First-principles data

DFT-r2SCAN run on γ-Ba₄Ta₂O₉(0001) surface (space group P6₃/m, no. 176) (remark: may be polar) finished: E_surf = 1.29 J m-2
DFT-r2SCAN run on orthorhombic CaHfO₃(010) surface (space group Pnma, no. 62) finished: E_surf = 1.38 J m-2
DFT-r2SCAN run on Ba₃Cr₂MoO₉(21-30) surface (space group P6₃/mmc, no. 194) finished: E_surf = 1.23 J m-2
DFT-r2SCAN run on Li₄CdO₃(010) surface (space group Imm2, no. 44) finished: E_surf = 0.63 J m-2
r2SCAN+rVV10 run on B1 LaSb(100) surface finished: E_surf = 0.68 J m-2
DFT-r2SCAN run on C14 TiZn2 (space group P63/mmc), (20-21) surface finished: E_surf = 1.75 J m-2
DFT-r2SCAN run on LiAu₂Cd(213) surface (space group I-4m2, no. 119) finished: E_surf = 0.84 J m-2
DFT-r2SCAN run on YCuSi (space group P63/mmc), (11-24) surface finished: E_surf = 1.48 J m-2
DFT-r2SCAN run on Y₃Ni(110) surface (space group Pnma, no. 62) finished: E_surf = 1.17 J m-2
DFT-r2SCAN run on L12 MnPt3 (space group Pm-3m), (221) surface finished: E_surf = 1.99 J m-2
DFT-r2SCAN run on scheelite-type ZrSiO₄(001) surface finished: E_surf = 1.15 J m-2
DFT-r2SCAN run on LiAgF4 (space group C2/c), (31-1) surface finished: E_surf = 0.34 J m-2